Computed values

N(CH₃)₂(ads) on TiSi₂(111) (C54 phase, Si termination) with a precoverage of 17.6 Si/nm² (cell cross-section 1.36 nm^2) was studied in RPBE//rev-vdW-DF2 (remark: the same calculation in rev-vdW-DF2 missed its lab check on clean surfaces; the surface itself rearranges; the layer rearranges into a lower form than its reference; the layer has a lower arrangement that the search missed; the search may have missed a lower arrangement of the layer), where its formation energy E_f with respect to gaseous CH₄, NH₃ and H₂ equals 1.68 eV and its ΔE_ads relative to the clean surface (positive = weaker adsorption) equals -0.43 eV.
Ti(HN(CH3)2)CpN adsorbed on N/Ti-terminated TiN(100) was studied in rev-vdW-DF2, where its d(Ti_ads–N_surf), shortest equals 2.07 Å, its shortest Ti-Ti bond length at the adsorbate/surface interface equals 2.79 Å, its d(N_ads–Ti_surf), shortest equals 1.87 Å, its max. Ti-N bond length (adsorbate) equals 2.33 Å, its max. C-N bond length (adsorbate) equals 1.49 Å and its max. Ti-C bond length (adsorbate) equals 2.53 Å.
Within PBE0-D3(BJ)//ωB97X-D3(BJ), the gas-phase dissociative electron attachment e⁻ + HMe-amd → CH3NCCH3⁻ + NHMe (parent molecule: N,N'-dimethylacetamidine) (remark: not checked against measurements) is found to have a minimum energy thermochemically required for the reaction at 0 K of 3.39 eV.
PCl3 adsorbed on Ir(111), with a quarter layer of O in fcc hollows (2×2) (coverage 0.98 per nm², reacted: split into PCl2 (on Ir and O) and Cl (on Ir), 1 P-Cl bond opened) was studied in rev-vdW-DF2 (remark: not checked against measurements; other products may be lower), where its reactive adsorption energy E_ads vs. gas-phase adsorbate (more negative = stronger binding) equals -3.02 eV.
Within rev-vdW-DF2//r2SCAN+rVV10, the etch step (*O)2(*S)SiF + CH3F(g) → (*O)2SiF2 + *S(CH3) (CH3F breaking the Si-S back bond; S in place of one of the site's O neighbours) on α-cristobalite SiO2(101) with 4.9 single silanols per nm² (1.63 nm² cell) (remark: not checked against measurements) is found to have an E_ads = E(surface + reactant) − E(surface) − E(reactant) of -0.37 eV and a reaction energy from separated reactants to product at the most favorable site found of -0.45 eV.
Within HSE06 + one-dimensional multiphonon theory, a pair made of an aluminum substitutional on gallium and a vacant oxygen site in InGaZnO₄ (IGZO) in No. 10 (cation-ordered model, O sublattice site surrounded by 1 Ga + 3 In at 2.15 Å on average, spin moment 1 μB at charge +1 and 0 μB at charge 0, higher-energy local minimum at charge 0) (remark: one charge is never the lowest (negative U); the pair isn't bound at some charges; near or past the s-wave limit, so it only shows fast capture; such values missed their lab check badly, and real capture can be far faster) is found to have a direct nonradiative multiphonon electron capture cross section at T = 300 K, initial charge state +1 of 3.3e-14 cm², a direct nonradiative multiphonon electron capture cross section at T = 150 K, initial charge state +1 of 5e-15 cm², a direct nonradiative multiphonon electron capture cross section at T = 450 K, initial charge state +1 of 6.6e-14 cm², a direct multiphonon electron capture coefficient at 300 K for the defect in charge state +1 of 7.7e-07 cm³/s and an E_a of the electron capture cross section around 300 K, defect initially in charge state +1 of 0.06 eV.
Within rev-vdW-DF2, the reaction Ni(CH2CHCH2)(Cp)* + H* → Ni(CH2CHCH2)* + CpH* on Ni/Si-terminated NiSi(010) (axes b < a < c) (remark: this method missed its lab check; the path may rise further; only an estimate, as no saddle converged) is found to have an E_a relative to separately adsorbed reactants of 0.71 eV.
Within DFT-HSE06, an O vacancy with added 2 H near the interface of amorphous Al2O3 on amorphous In3GaZn2O8 (0.4 Å into the amorphous Al2O3 from interface 1) (remark: one site in one model; the passivant doesn't stay bonded at the defect) is found to have a total spin magnetic moment (q = +4) of 0.00 μB.
Within DFT-r2SCAN, Rh on Al's site in α-Al2O3 in R-3c (net spin 0 μB at charge 0 and 1 μB at charge -1) (remark: such values missed their lab check) is found to have a reorganization energy in charge state 0, from the optimized geometry of charge state -1 of 1.46 eV, a S (q = 0, from the q = -1 geometry) of 20, an effective phonon energy ħΩ in charge state 0, along the 0/-1 configuration coordinate of 67 meV, a reorganization energy in charge state -1, from the optimized geometry of charge state 0 of 1.51 eV, a S (q = -1, from the q = 0 geometry) of 22 and an effective phonon energy ħΩ in charge state -1, along the 0/-1 configuration coordinate of 63 meV.
Within r2SCAN-D4//ωB97X-D3(BJ), the SiH₂⁺ + SiH₂⁻ channel in electron-impact dissociation of gas-phase Si₂H₄ (parent molecule: disilene) (remark: not checked against measurements) is found to have a minimum energy thermochemically required for the reaction at 0 K of 10.48 eV.
Within ωB97X-D3(BJ), gaseous InF(NH2) (name: amidofluoroindium) is found to have a R_In–F of 1.972 Å, a R_In–N of 2.059 Å and a θ(F–In–N) of 112 deg.
A pair made of a vacant oxygen site and a vacant tin site in rutile stannic oxide (defect charge of -2) was studied in DFT-r2SCAN, where its avg. Bader charge (3 O sites, 3.2 Å from defect center) equals -1.27 e, its avg. Bader charge (2 O sites, 3.7 Å from defect center) equals -1.27 e, its net Bader charge of one oxygen atom located 3.8 Å from the centre of the defect equals -1.29 e, its net Bader charge of one tin atom located 3.9 Å from the centre of the defect equals 2.57 e, its net Bader charge of one oxygen atom located 4.0 Å from the centre of the defect equals -1.28 e and its net Bader charge of one tin atom located 4.1 Å from the centre of the defect equals 2.54 e.
An O atom (bonded to 2 In and 2 Zn; 2.87 Å from the defect) at an O vacancy holding one H (charge -1; as H on metal; the missing O was bonded to 1 In and 3 Zn; nearest metals Zn at 1.8 Å, Zn at 2.1 Å, In at 2.2 Å, Zn at 2.4 Å and Zn at 3.3 Å) in amorphous In-Zn oxide (In:Zn = 1:1) was studied in HSE06 on r2SCAN geometries (remark: such values missed their lab check; a learned potential made the glass; it may ionize in a larger cell; metals trap two of the electrons, and in HSE06 such forms are almost never as stable as charge +1), where its electric quadrupole coupling constant C_Q of the O-17 nucleus equals 4.56 MHz.
Within DFT-r2SCAN, monoclinic ZrO₂, space group P21/c, with La on 6.25% and Nb on 6.25% of cation sites (polar-phase (001) in-plane lattice, ε_∥ = 0%, this phase in its lowest-energy epitaxial orientation, single quasirandom Zr₂₈La₂Nb₂O₆₄ supercell) (remark: not checked against measurements) is found to have an average clamped static dielectric constant of 22.4, a static permittivity normal to the film at fixed strain, with its long axis along the film's normal and its twofold axis in the film's plane of 18.1, a ⟨ε_∞⟩ of 4.96, an ε_min^S (static, smallest principal value) of 17.8, a middle eigenvalue of the static dielectric tensor at fixed strain of 24.3 and a largest principal static dielectric constant at fixed strain of 25.1.
the aqueous cleavage of the Ge-Si bond of GeH2(SiH3)-SiH3 (a cluster model of SiGe) by H2F3⁻ (3 further explicit waters, etchant at 1 mol/L, direct path with no adduct) was studied in ωB97M-V/SMD//B3LYP-D4 (remark: this method missed its lab check; the change with temperature is unreliable; ωB97M-V's barriers for Ge and SiGe are far above those from measured etch rates), where its Δ‡G at 80 °C (greatest increase from the reactants or any preceding local minimum) equals 178.7 kJ/mol and its log10 of the reaction rate per bond in 1/s from the Eyring equation at 80 °C with 1 M etchant equals -13.6.
Within RPBE, Al_Cu–V_Cu defect complex in AlCu in No. 12 (β = 125°) (remark: not checked against measurements) is found to have an E_bind (Cu vacancy and Al on Cu's site, energy cost of separating the pair) of 0.09 eV.
An O atom (bonded to 4 In; 2.62 Å from the defect) at an O vacancy (charge +2; the missing O was bonded to 3 In and 1 Zn; nearest metals In at 2.2 Å, In at 2.6 Å, Zn at 2.7 Å, In at 2.7 Å and In at 3.3 Å) in a-In–Ga–Zn–O with cation ratio In:Ga:Zn = 2:1:1 was studied in HSE06 on r2SCAN geometries (remark: such values missed their lab check; a learned potential made the glass; includes a lasting rearrangement of the glass), where its electric quadrupole coupling constant C_Q of the O-17 nucleus equals 3.14 MHz.
charge-compensated Al/Gd co-doped polar orthorhombic ZrO₂ (Pca2_1) with Al on 6.25% and Gd on 6.25% of cation sites and vacancies on 3.12% of O sites (cell and ions relaxed to zero stress, single Zr₂₈Al₂Gd₂O₆₂ SQS cell, single-domain state, 1 along the long axis, 3 along P measured from the fluorite phase) was studied in r2SCAN+rVV10 (remark: a more distorted form of the stress-free polar phase is lower), where its piezoelectric tensor component e33 at fixed internal coordinates equals 0.57 C/m2, its e33^int equals -2.61 C/m2 and its frozen-ion elastic constant C33 equals 409 GPa.
Within r2SCAN+rVV10, a stack of MoS2, WS2 and MoS2 (bottom to top) in AbA BaB AbA stacking (sites lettered from the bottom, anions in capitals, strained to a common lattice) (remark: not checked against measurements) is found to have a valence band maximum at the Γ point with respect to the top-surface vacuum level of -5.496 eV, a layer-projected weight of the valence band maximum (VBM) on layer 1 from the bottom of 18 %, a layer-projected weight of the valence band maximum (VBM) on layer 2 from the bottom of 65 %, a layer-projected weight of the valence band maximum (VBM) on layer 3 from the bottom of 18 %, a CBM at K vs. vacuum (top surface) of -4.387 eV and a layer 1 contribution to the CBM (layers counted from the bottom) of 50 %.
the gas-phase reaction Cd(NEtMe)2 → Cd(NEtMe) + NEtMe was studied in a collision-limit estimate on ωB97M-V//PBE0-D3(BJ) (remark: not checked against measurements; unsure, as CCSD(T) disagrees), where its log10 of an upper bound on the high-pressure rate constant in s⁻¹ at 200 °C equals -5.2, its log10 of an upper bound on the high-pressure rate constant in s⁻¹ at 300 °C equals -0.7 and its log10 of an upper bound on the high-pressure rate constant in s⁻¹ at 400 °C equals 2.5.
A carbon substitutional on oxygen in monoclinic zirconium oxide in No. 14 (charge +1, spin 1/2, on the O site with 3 Zr at a mean 2.09 Å, about C1 symmetry, nucleus: Zr with 7 O at 2.04 to 2.31 Å, 3.22 Å from the atom with the most spin) was studied in DD-PBE0 on HSE06 geometries (remark: this charge is never the stable one; the isotropic part lacks core polarization), where its axial hyperfine parameter b of ⁹¹Zr (defined by A∥ = a + 2b) equals -1.69 MHz.
Within r2SCAN+rVV10, the reaction O-H* + HfCl4 → O-HfCl3* + HCl at a full inhibitor layer of bis(dimethylamino)dimethylsilane (bound by SiMe2(NMe2)2 + H* → SiC4H12N* + C2H7N; 3.1 per nm²) on amorphous Ta2O5 with 4.7 OH per nm² (1.27 nm² cell) (remark: an unconfirmed saddle; one patch of a glass that a learned potential made; the slab has a lower form) is found to have a d_TS(H–Cl), reacting atoms of 1.40 Å, a d_TS(Hf–O), reacting atoms of 2.08 Å, a d_TS(O–H), reacting atoms of 1.46 Å and a d_TS(Hf–Cl), reacting atoms of 2.72 Å.
An In atom (bonded to 4 O and 2 H; to 5 O without the defect; 1.89 Å from the defect) at an O vacancy holding two H (charge 0; as two H on metals; the missing O was bonded to 3 In; nearest metals In at 1.9 Å, In at 2.2 Å, In at 2.3 Å, Zn at 2.9 Å and Zn at 3.2 Å) in a-In–Ga–Zn–O with cation ratio In:Ga:Zn = 4:2:3 was studied in HSE06 on r2SCAN geometries (remark: such values missed their lab check, which had only other elements; a learned potential made the glass), where its ¹¹⁵In nuclear quadrupole coupling constant (C_Q) equals -282 MHz.
MoCl₅/SiH₃Cl thermal ALD of MoSi₂ (MoCl₅ dosed first) on Si-terminated t-MoSi₂(112) (t = tetragonal) (doses: 10 Pa for 2 s then 100 Pa for 10 s, with 5 s purges) was studied in a mean-field microkinetic model on rev-vdW-DF2 (worse than guessing on published processes) (remark: this model missed its lab check; some by-products' volatility is assumed; saturation is unsure, as dense layers rebuild the surface; no growth of MoSi2, with solid MoCl2 favoured; that may be false, as this functional puts deposition too far uphill; not yet steady), where its net GPC (Mo, 100 °C) equals 0.00 atoms/nm² and its net GPC (Si, 100 °C) equals -0.012 atoms/nm².
Within ωB97M-V//ωB97X-D3(BJ), the gas-phase dissociative electron attachment e⁻ + PbF → Pb + F⁻ (remark: not checked against measurements; an atom's spin-orbit lowering may be too small) is found to have a minimum energy thermochemically required for the reaction at 0 K of 0.80 eV.
The reaction Co* + 2 Cl* + Hacac(g) → Co vacancy + CoCl(acac)(g) + HCl(g) at a top Co atom (originally bonded to 5 Cl) on CoCl₂(10-14) facet (1.49 nm^2 surface supercell) was studied in HSE06-D3(BJ)//r2SCAN+rVV10 (remark: r2SCAN+rVV10 missed its lab check on which materials etch), where its overall reaction energy per atom removed equals 2.72 eV.
The reaction HfCl4 → HfCl3* + Cl* at a full inhibitor layer of 1,2,4-triazole (bound by triazole → C2H2N3* + ½ H2; 5.4 per nm²) on bare copper(111) (1.48 nm² periodic slab, gas held at 10 Pa) was studied in transition-state theory on r2SCAN+rVV10 (remark: not checked against measurements; from a constrained structure, not a true saddle; the inhibitors move aside, over an unknown barrier; with estimated vibrations), where its Arrhenius activation energy E_a with the adsorbed state as initial state, T = 250 °C equals 0.33 eV, its log10 of the prefactor of the reaction from the adsorbed state in s⁻¹ at 250 °C equals 13.1, its log10[k(250 °C)/s⁻¹] for the adsorbed precursor state reacting equals 10.0, its log10(k_rev/s⁻¹) at 250 °C equals 7.1 and its log10 of forward reaction events per site per second at 250 °C, disregarding the reverse reaction equals 4.1.
Within r2SCAN molecular dynamics, one impact of a neutral 5 eV Cl atom on fluorinated (-111) surface of monoclinic HfO₂ with 18.3 fluorine atoms per square nanometer (incident at 90° to the surface plane, undeflected path 1.14 Å from F and 1.30 Å from Hf, respectively 1.0 Å above and 0.5 Å below the highest host atom, depth positive below that atom, target temperature 0 K) (remark: the total energy wasn't well conserved; one trajectory, not a mean) is found to have a PE gain (t = 336.8 fs) of 2.26 eV and a PE gain (t = 378.8 fs) of 1.72 eV.
the reaction WBr₆(g) + e⁻ → WBr₅⁺(g) + Br⁻(g) + e⁻ was studied in r2SCAN-D4//ωB97X-D3(BJ) (remark: not checked against measurements), where its minimum energy thermochemically required for the reaction at 0 K equals 6.39 eV.
The reaction O-H* + HfCl4 → O-HfCl3* + HCl at a full inhibitor layer of aniline (bound by aniline + OH* → C6H6N* + H2O; 4.2 per nm²) on Cu2O(100) with 5.6 bridging OH per nm² (a model of copper's native oxide) (1.43 nm² cell) was studied in r2SCAN+rVV10, where its d_TS(H–Cl), reacting atoms equals 1.34 Å, its d_TS(Hf–O), reacting atoms equals 2.01 Å, its d_TS(O–H), reacting atoms equals 1.69 Å and its d_TS(Hf–Cl), reacting atoms equals 2.66 Å.
Within PBEsol + non-self-consistent spin-orbit coupling on rescaled r2SCAN geometries, a free-standing wire, 0.48 nm across and running along [0001], of MoP (molybdenum phosphide) in No. 187 (wire stoichiometry Mo₂P₂, 4 atoms in the 1D unit cell, temperature 300 K, axial current flow) (remark: not checked against measurements; partly reconstructed from the ideal cut) is found to have a G_ball (ΔE_F = -0.2 eV) of 1.82 G₀, a G_ball (ΔE_F = -0.1 eV) of 0.122 G₀, a G_ball (ΔE_F = +0.1 eV) of 0.0569 G₀ and a G_ball (ΔE_F = +0.2 eV) of 0.960 G₀.
A periodically ordered alloy containing 1 Ga_Al per 4 Al lattice sites in AlN (aluminum nitride) in No. 186 (wurtzite phase, neutral Al₃GaN₄ cell with P3m1 symmetry, Ga ordered in complete (0001) layers, under uniaxial tensile stress along [0001]) was studied in DFT-PBEsol (remark: not checked against measurements; earlier instabilities weren't tested), where its ideal tensile strength (first maximum of the true stress) equals 38.9 GPa, its engineering strain corresponding to the ideal tensile strength equals 15 % and its relative change in theoretical tensile strength σ_th vs. the pure host equals -5.2 %.